Computed values

Calculations on Zr2N [P-3m1] with SevenNet-0 (machine-learned potential) yield an energy relative to the P42/mnm structure of -27.38 meV/atom.
Calculations on zinc-blende magnesium sulfide with r2SCAN+D3(BJ) (remark: doubtful: it includes the strain energy of another functional's geometry) yield an energy relative to the P42/mnm structure of -25.55 meV/atom.
With WC, we obtain for wurtzite beryllium oxide (remark: doubtful: it includes the strain energy of another functional's geometry) an energy relative to the P42/mnm structure of -19.04 meV/atom.